Computed values

HfZrN2 (Pmmn, #59)
functional: r²SCAN
remark: doubtful
DOS(EF): 0.294 states/eV per atom

TaZn2 (Fd-3m), +0.5% uniaxial strain along [111]
functional: r²SCAN+SOC
DOS(EF): 0.387 states/eV per atom
elastic strain energy: 0.301 meV atom⁻¹
axial stress under uniaxial loading (tensile positive): 1.292 GPa